According to DFT-PBEsol, Ag2CuSn (Pmm2) (-1% uniaxial strain along [010]) has a d_max from Cu to its first coordination shell of 2.933 Å and an average strain perpendicular to the loading direction of 0.363 %.